Q: What does GGA-PBEsol give for Bi substituting for Hg in K2HgGeI6 (R3) (1 in 4)?
A: The substitution energy is 0.15 eV.

Q: What does r²SCAN give for the (110) surface of Ca3Al2Ge4 (C2/m) (3.8 Å film)?
A: The ionisation energy is 3.34 eV.